Calculated properties

Compound	Symmetry	System	Functional	Result	measured
ScAu2	I4/mmm	-	r²SCAN+rVV10	density 13.46 g/cm³; energy above competing phases -94 meV/atom; cohesive energy 4.82 eV/atom; states at Fermi level 0.33 per eV per atom	-
hexagonal AuC₃₂Si₃₁V₆₄	No. 187	no spin	r²SCAN	density 5.45 g/cm³; cohesive energy 5.98 eV/atom; states at Fermi level 0.494 per eV per atom	-
trigonal La₂O₃Y	No. 164	-	r²SCAN+rVV10	density 7.27 g/cm³; energy above competing phases 41 meV/atom; cohesive energy 6.72 eV/atom; states at Fermi level 0.47 per eV per atom	-
tetragonal DyO₄Pa	No. 141	-	r²SCAN	density 9.86 g/cm³; energy above competing phases -164 meV/atom	-
SrCd2	Imma	-	r²SCAN	density 5.96 g/cm³; energy above competing phases -50 meV/atom; cohesive energy 1.69 eV/atom; states at Fermi level 0.60 per eV per atom	-
triclinic Fe₇GaO₃₂P₈	No. 1	-	r²SCAN+U	density 2.69 g/cm³; energy above competing phases 28 meV/atom	-
defect chalcopyrite Ga₂HgS₄	No. 82	-	r²SCAN+rVV10	density 4.97 g/cm³; energy above competing phases -26 meV/atom; cohesive energy 3.41 eV/atom	density 5 g/cm³ (defect chalcopyrite)
tetragonal Fe₂Ge₂Nd	No. 139	-	r²SCAN	density 7.59 g/cm³; energy above competing phases 6 meV/atom; states at Fermi level 0.42 per eV per atom	-
orthorhombic HgLi₂O₄Si	No. 31	-	r²SCAN	density 5.70 g/cm³; energy above competing phases 13 meV/atom; cohesive energy 4.59 eV/atom	-
Pb4CrSn11Te16	I4/mmm	-	r²SCAN+rVV10	density 6.89 g/cm³; energy above competing phases 31 meV/atom; cohesive energy 3.26 eV/atom; states at Fermi level 0.12 per eV per atom	-
orthorhombic Ag₂SSe₂Sn	No. 36	-	r²SCAN+rVV10	density 5.58 g/cm³; energy above competing phases 39 meV/atom; cohesive energy 3.31 eV/atom	-
MoAl3	Immm	-	r²SCAN	density 4.91 g/cm³; cohesive energy 4.41 eV/atom; states at Fermi level 0.328 per eV per atom	-
monoclinic AgBaErS₃	No. 12	-	r²SCAN	density 5.76 g/cm³; energy above competing phases 11 meV/atom	-
triclinic Ag₈F₄₈TcV₇	No. 2	-	r²SCAN	density 4.13 g/cm³; energy above competing phases 1 meV/atom; cohesive energy 4.12 eV/atom	-
Hf3Al2	P4/mbm	-	r²SCAN	density 9.98 g/cm³; energy above competing phases 47 meV/atom; cohesive energy 5.62 eV/atom; states at Fermi level 0.83 per eV per atom	Hf3Al2 (P42/mnm): density 9.941 g/cm³ (X-ray)
cubic O₃SrV	No. 221	-	r²SCAN	density 5.47 g/cm³; energy above competing phases -15 meV/atom; cohesive energy 6.04 eV/atom	-
cubic CoTcZr₂	No. 225	-	r²SCAN	density 8.25 g/cm³; energy above competing phases -12 meV/atom; cohesive energy 5.98 eV/atom; states at Fermi level 0.43 per eV per atom	-
orthorhombic O₁₇Pb₁₅Ti	No. 25	-	r²SCAN+rVV10	density 9.25 g/cm³; energy above competing phases 5 meV/atom; cohesive energy 4.49 eV/atom	-
orthorhombic Fe₅Pt	No. 65	-	r²SCAN	density 10.47 g/cm³; energy above competing phases -6 meV/atom; cohesive energy 4.99 eV/atom; states at Fermi level 0.38 per eV per atom	-
LaPd4As2	P42/mnm	-	r²SCAN	density 9.50 g/cm³; energy above competing phases -9 meV/atom; cohesive energy 4.55 eV/atom; states at Fermi level 0.60 per eV per atom	-
orthorhombic CuO₂Pb	No. 74	-	r²SCAN	density 8.87 g/cm³; energy above competing phases 37 meV/atom; cohesive energy 4.07 eV/atom	-
orthorhombic In₂PdSr	No. 63	-	r²SCAN+rVV10	density 7.27 g/cm³; energy above competing phases -32 meV/atom; cohesive energy 3.62 eV/atom; states at Fermi level 0.37 per eV per atom	-
Tl2PbHfSe4	C2/c	-	r²SCAN+rVV10	density 8.24 g/cm³; energy above competing phases -11 meV/atom; cohesive energy 4.11 eV/atom	-
trigonal Ga₂Mn₂S₅	No. 164	-	r²SCAN+rVV10	density 3.83 g/cm³; energy above competing phases 15 meV/atom; cohesive energy 4.10 eV/atom	density 3.73 g/cm³ (trigonal)